Simulation summary

Pd₅AuSb in P4/mmm was studied in r2SCAN, where its bulk modulus equals 155 GPa.
Within r2SCAN, Mg₆MnS₈ in Fm3̄m is found to have a gap slope with pressure of -11.8 meV/GPa, a theoretical gap slope with log volume of 0.83 eV, a theoretical least direct gap slope with log volume of 0.59 eV, a log moment slope with log volume of 0.32 and a hydrostatic bulk modulus of 70.7 GPa.
Nb₂Cr₃Si₃ in Amm2 was studied in r2SCAN, where its states at the Fermi level equals 0.68 per eV per atom.
Within r2SCAN, La₈AgGa₂ in C2/m is found to have a reflectance (450 nm) of 64 %, a reflectance (550 nm) of 65 %, a reflectance (633 nm) of 65 % and a reflectance (650 nm) of 65 %.
Within r2SCAN, BaAu5Sn2 in Immm is found to have a colour CIELAB (L*) of 82, a colour CIELAB (a*) of -2, a colour CIELAB (b*) of 5 and a colour CIELAB (C*) of 6.
Ba2Al2Sn5 in P4/mmm was studied in r2SCAN, where its volume equals 28.9 Å³/atom.
Within r2SCAN, MoIr2Pt in Ama2 is found to have a nearest neighbours (Ir–Ir) of 2.70 Å, a nearest neighbours (Mo–Ir) of 2.71 Å and a nearest neighbours (Ir–Pt) of 2.72 Å.
La₂IrS₅ in Pbam was studied in r2SCAN, where its field gradient Vzz (La) equals 4.72 ×10²¹ V/m², its field gradient's asymmetry (La) equals 0.69, its quadrupole coupling size (La) equals 23.5 MHz and its highest NQR line (La) equals 4.78 MHz.
Within r2SCAN, BaPdGe₂ in R3̄m is found to have a colour CIELAB (L*) of 71, a colour CIELAB (a*) of -1, a colour CIELAB (b*) of 6 and a colour CIELAB (C*) of 6.
LiLaF₄ in I4₁/a was studied in r2SCAN, where its mean Bader charge (Li) equals 0.92 e, its mean Bader charge (La) equals 2.38 e and its mean Bader charge (F) equals -0.82 e.
Within r2SCAN+rVV10, NaAg₂Cl₄ in Imma is found to have a nearest neighbours (Ag–Cl) of 2.48 Å and a nearest neighbours (Na–Cl) of 2.66 Å.
Sc₅Mg₂RhPt₂ in P4/mbm was studied in r2SCAN, where its mean Bader charge (Sc) equals 1.40 e, its mean Bader charge (Mg) equals 0.70 e, its mean Bader charge (Rh) equals -2.57 e and its mean Bader charge (Pt) equals -2.91 e.
BeSnAsP in Cc was studied in r2SCAN, where its gap slope with pressure equals -20.5 meV/GPa, its theoretical gap slope with log volume equals 1.50 eV, its theoretical least direct gap slope with log volume equals 1.91 eV and its hydrostatic bulk modulus equals 73.2 GPa.
Ba₂SrGe₁₂O₂₇ in C2 was studied in r2SCAN, where its bulk modulus equals 99 GPa.
CsBiMn₂Br₈ in R32 was studied in HSE06, where its theoretical band gap equals 3.23 eV.
Within r2SCAN, CsCl-type TmIr is found to have a mean Bader charge (Tm) of 1.61 e and a mean Bader charge (Ir) of -1.61 e.
hafnium nitride (HfN) in P6₃/mmc was studied in r2SCAN, where its colour CIELAB (L*) equals 85, its colour CIELAB (a*) equals 0.00, its colour CIELAB (b*) equals 8 and its colour CIELAB (C*) equals 8.
Within r2SCAN, Ti2MnGe2 in P4/mbm is found to have an absorption of a small sphere in water (400 to 700 nm) of 15 μm²/μm³ and an absorption of a small sphere in water (700 to 1350 nm) of 5.2 μm²/μm³.
Tl₂ReBr₄Cl₂ in C2/m was studied in r2SCAN+rVV10, where its hole mass (at 6° from c) equals 1.4 m_e, its hole mass (along b) equals 2.9 m_e and its hole mass (at 6° from the normal to the bc plane) equals 5.6 m_e.
HfZr₂TiN₄ in P2/m was studied in r2SCAN, where its volume equals 11.3 Å³/atom.
Within r2SCAN+rVV10, Ge₂AsS₂ in C2/m is found to have an interband ε2 (0.5 eV) of 4.6, an interband ε2 (0.75 eV) of 6.7, an interband ε2 (1 eV) of 5.3, an interband ε2 (1.25 eV) of 2.3, an interband ε2 (1.5 eV) of 5.8 and an interband ε2 (2 eV) of 9.1.
Within HSE06, Ba₂Y₂O₅ in C2/m is found to have a theoretical least direct gap of 4.52 eV and a theoretical band gap with spin-orbit coupling of 4.35 eV.
GdNi₂Ga₃ in P6/mmm was studied in r2SCAN, where its electrons per atom (filled shells, Ga 4s) equals 1.0, its band centre from the Fermi level (filled shells, Ga 4s) equals -7.18 eV, its electrons per atom (filled shells, Ga 4p) equals 2.4 and its band centre from the Fermi level (filled shells, Ga 4p) equals -3.68 eV.
LiTl2USe4 in P2/m was studied in r2SCAN+rVV10, where its electron mass (along b) equals 2.6 m_e, its electron mass (at 6° from c) equals 4.6 m_e and its electron mass (at 6° from the normal to the bc plane) equals 20 m_e.